DFT results

Task: estimate the r2SCAN result for orthorhombic CoNi₅Cu₅ZnH₆ (space group Pmmm).
Answer: magnetic moment 0.00 μB/atom

Task: estimate the r2SCAN+rVV10 result for the (010) facet of monoclinic Tl₇ReP₈O₁₆F₁₆ (space group C2/m) (remark: perhaps lowered by a distortion).
Answer: surface energy 0.31 J/m2